pristine rhodium (111) substrate, surface Rh atom (bonded to 2 H and 9 Rh; 0.2 Å above the adsorbate-free surface's top heavy atom) beside intact adsorbed H2, surface concentration Γ = 1.01 nm⁻² / r2SCAN on r2SCAN+rVV10 geometries (remark: partly dissociated, with a bond stretched by over 18%; at best metastable, as a reacted form is lower) / ground-state QTAIM charge of Rh -0.04 e / Rh Bader charge (core-hole state, incl. hole charge) -0.15 e